DFT (PBEsol) gives V3MnGa2C2 in P-6m2, No. 187 a heat of formation of -0.46 eV per atom.

DFT-LDA predicts that HfSe in P6_3/mmc, No. 194 has an electronic DOS in a window of about ±0.2 eV centered on the Fermi energy of 0.305 states/eV per atom.